Simulation summary

Within PET-MAD-S 1.6 (machine-learned potential), ScGaF6 [Fm-3m, #225] is found to have a compression modulus of 107 GPa.
V5Co [Cmmm] was studied in DFT (PBEsol), where its compression modulus equals 215 GPa.
Within DFT (PBEsol), Hf2Mo2CN2 [Imm2, #44] is found to have a compression modulus of 268 GPa.
Tl4AgBr3I2 [C2/m] was studied in DFT (PBEsol), where its compression modulus equals 16 GPa.